{"compound": "Si: silicon with 1 H added and 2 Si removed, in charge state −1, structure 53a0e7", "method": "PBEsol", "energy referenced to the starting point [eV]": -1.20}